Calculations on triclinic InGa2AlN2P2 [P1, triclinic] with MACE-MPA-0 (machine-learned potential) yield an E_mix (ref. In3AlN2P2 and Ga3AlN2P2, both Cm) of 16.71 meV per atom.